Compound	Space group	Method	Formation enthalpy [eV per atom]
tetragonal Pd9Mn2I	P-4m2	r2SCAN	-0.25